Rb₂CaMgAs₂ in P4̄m2 was studied in r2SCAN meta-GGA, where its formation energy from the elements equals -0.93 eV/atom. Within GGA-PBEsol, CaLa₂In in P4/mmm is found to have a calculated band gap Eg of 0.00 eV.